Simulation summary

crystal, symmetry, theory, electronic density of states at the Fermi level N(EF) [per eV per atom]
monoclinic Ca3MgCu3, #11, r2SCAN meta-GGA, 0.55
CaIr3Ge2, P6/mmm, r2SCAN meta-GGA, 0.40
Ce3Sn5, Cmcm, r2SCAN meta-GGA, 0.82
monoclinic Rb2Pb2PaS6, #12, r2SCAN+rVV10, 0.48
orthorhombic LaCo4Al, #65, r2SCAN meta-GGA, 0.53
hexagonal Pd5AgGa3, #193, r2SCAN meta-GGA, 0.34
V6MnFe, I4/mmm, r2SCAN meta-GGA, 0.70
hexagonal LaPd3Zn2, #191, r2SCAN meta-GGA, 0.42
orthorhombic Ni3Cu, #44, r2SCAN meta-GGA, 0.81
monoclinic MnGeSe3, #11, r2SCAN+rVV10, 0.41
Ba4SrInAl5, P-6m2, r2SCAN meta-GGA, 0.75
tetragonal Zr2NiZn, #123, r2SCAN meta-GGA, 0.64
Y4InC2Bi, P-6m2, r2SCAN meta-GGA, 0.25
orthorhombic BaVN3, #63, r2SCAN meta-GGA, 0.12
trigonal MgAg7Al4, #164, r2SCAN meta-GGA, 0.20
Mg4Pd5Cu, P4/mmm, r2SCAN meta-GGA, 0.29